Computed values

Si(100)-(2×1), with one H on each dimer atom, after adding 5.1 HF per nm², one impact of a neutral 25 eV Ar atom, θ = 0°, aim point 0.1 Å from the topmost Si atom, impact parameters 1.17 Å to H at 1.0 Å above the top and 1.29 Å to H at 0.5 Å above the top, T = 0 K, depth positive below the host's topmost atom and negative above by r²SCAN molecular dynamics (remark: one trajectory, not a mean) => kinetic energy of the slab (at 60.7 fs) 15.89 eV, kinetic energy of the slab (at 100.8 fs) 6.92 eV, kinetic energy of the slab (at 181.4 fs) 9.50 eV, kinetic energy of the slab (at 262.3 fs) 8.49 eV, kinetic energy of the slab (at 302.6 fs) 9.76 eV, kinetic energy of the slab (at 384 fs) 6.86 eV
Cl-covered Cu(111) (9.1 Cl nm⁻², added to the bare surface), one impact of a neutral 15 eV Ar atom, incidence angle 0° from the normal, aiming point displaced 0.1 Å from the centre of the widest gap between the outermost atoms, closest approach of the incident line 0.09 Å to Cu 0.5 Å down and 1.39 Å to Cu 2.5 Å down from the top, substrate temperature 0 K, depths taken below the uppermost host atom, with negative values above it by r²SCAN molecular dynamics (remark: one trajectory, not a mean) => kinetic energy of the slab (at 79.6 fs) 6.02 eV, kinetic energy of the slab (at 98.3 fs) 6.40 eV, kinetic energy of the slab (at 116.6 fs) 5.38 eV, kinetic energy of the slab (at 134.8 fs) 4.34 eV, kinetic energy of the slab (at 175 fs) 3.88 eV